amorphous InGaZnO4 quenched at 270 K/ps, Zn atom (bonded to 4 O; 2.91 Å from the defect) at interstitial H (charge +1; as a hydroxyl; nearest metals Ga at 2.4 Å, Zn at 2.4 Å, Zn at 2.6 Å, Zn at 2.9 Å and Zn at 3.2 Å)
functional: r2SCAN
remark: not checked against measurements; a learned potential made the glass; without the cell's charged background, about 0.2 eV higher per unit of positive charge; with the core hole its sign may differ
Zn 1s BE shift (initial state only) vs. mean Zn BE of the defect-free film: 0.00 eV
initial-state chemical shift of the Zn 1s XPS binding energy from the same atom's defect-free value: 0.06 eV